DFT results

According to GFN1-xTB (tight binding), copper (No. 63) has a ΔE relative to P63/mmc of 42.89 meV atom⁻¹.

At the PBE0@PBE level, a freestanding sheet of AuHO<sub>2</sub> (-0.75% uniaxial strain along the shortest lattice vector) shows a calculated smallest direct gap of 4.384 eV.